With the Wannier-Mott model (on r2SCAN's masses and permittivity), we obtain for orthorhombic ordered TlSe₀.₅S₀.₅ (Fmmm) (remark: by the Wannier-Mott model) a computed exciton binding energy included in the optical gap of 0.03 eV.

Calculations on monoclinic Ir₃Si₅ (P2₁/c) with the Wannier-Mott model (on r2SCAN's masses and permittivity) (remark: by the Wannier-Mott model) yield a computed exciton binding energy included in the optical gap of 0.05 eV.